Computed values

Task: estimate the DD-PBE0 result for O interstitial in amorphous In-Ga-Zn-O (In:Ga:Zn = 3:1:1) (peroxide dumbbell when relaxed at charge 0, O–In 2.23/2.26 Å at one end, O–In 2.08 Å and O–Ga 2.14 Å at the other) (remark: a learned potential made the glass; not checked against measurements, and a related check on crystals missed; a single hole may be bound too weakly; one site in one model).
Answer: effective two-electron correlation energy (U_eff) -1.08 eV

Task: estimate the PBEsol at r²SCAN's lattice result for a N interstitial defect (N_i) in monoclinic ZrO2 [P2_1/c] (charge state +3, C1 symmetry).
Answer: ⟨d(N–O)⟩ over 2 O neighbors of the defect N 1.275 Å